{"compound": "BPSe2S2", "space_group": "C2", "system": "Be atom occupying a B lattice site (Be(B))", "method": "the study of a defect (r2SCAN+rVV10, against HSE06's band edges)", "energy of formation of the defect with the Fermi energy at the gap centre, in the growth limit that favours it [eV]": 0.47}